chalcopyrite BeGeAs₂ | HSE06 with spin-orbit coupling where it matters, averaged at 300 K, over all directions | HSE06 mean hole effective mass m_h* 0.35 m₀